Calculated properties

## InGaZnO4 in the amorphous state, O atom (bonded to 1 Ga and 2 Zn; to 1 In, 1 Ga and 2 Zn without the defect; 3.49 Å from the defect) at interstitial H (charge -1; as H on metal; nearest metals Zn at 1.7 Å, Ga at 1.7 Å, Ga at 3.1 Å, In at 3.4 Å and In at 3.4 Å)
HSE06 on r2SCAN geometries results
remark: such values missed their lab check; a learned potential made the glass; usually not the lowest form at this charge; includes a lasting rearrangement of the glass; the sign means little, as η is near 1
¹⁷O quadrupolar coupling constant C_Q: -2.87 MHz